First-principles data

crystal & space group & case & theory & smallest-magnitude principal value of the ¹⁴N hyperfine tensor [MHz] & intermediate-magnitude principal value of the ¹⁴N hyperfine tensor [MHz] & largest-magnitude principal value of the ¹⁴N hyperfine tensor [MHz] & core spin-polarisation contribution to the ¹⁴N Fermi contact term [MHz] \\
\hline
wurtzite AlN & P63mc & B on Al's site next to Be on Al's site, charge 0, spin 1/2, about C1 symmetry, nucleus: N with 1 B at 1.60 Å and 2 Al at 1.95 to 1.96 Å, with the most spin & HSE06 & -9.46 & -9.75 & 102 & -37.2 \\